Compound & Symmetry & System & Functional & Remark & Result \\
\hline
ordered Ba$_{0.5}$Sr$_{0.5}$HfS$_3$ & P$\bar{6}$m2, no. 187 & - & vdW-DF & doubtful: it includes the strain energy of another functional's geometry & formation energy from the elements -2.03 eV/atom \\
NaSbTe2 & P4/mmm & - & r²SCAN & doubtful & electronic DOS in a window of about ±0.2 eV centered on the Fermi energy 0.214 states/eV per atom \\
Sc2GeSiO7 & Cm & - & MACE-MPA-0+D3(BJ) (machine-learned potential) & - & lowest zone-centre optic mode frequency (negative when imaginary) 92.02 1/cm \\
HfTaMoC$_3$ & P$\bar{3}$m1, #164 & - & GGA-PBEsol & - & calculated E$_{gap}$ 0.00 eV \\
HgZn3S2Se2 & Cm & +1.5% uniaxial strain along [100], other dimensions held & MACE-MPA-0 (machine-learned potential) & - & E$_{strain}$ 1.606 meV per atom; uniaxial stress (+ tensile, − compressive) 1.442 GPa \\
Cd4S2SeTe & Pmm2 & at 3 GPa & rev-vdW-DF2 & - & electronic DOS in a window of about ±0.2 eV centered on the Fermi energy 0.170 states/eV per atom \\
YSc5N6 & P-3m1 & +2.4% biaxial strain in the (0001) plane, other dimensions held & GGA-PBEsol & - & electronic DOS in a window of about ±0.4 eV centered on the Fermi energy 0.040 states/eV per atom; E$_{strain}$ 19.82 meV per atom; mean in-plane stress σ$_∥$ (positive = tensile) 11.02 GPa \\
CaCoSi2O6 & C2/c & no spin & PBEsol+U & doubtful: it includes the strain energy of another functional's geometry & energy difference ΔE relative to the calculation started from ferromagnetic (FM) order 1060 meV per Co atom \\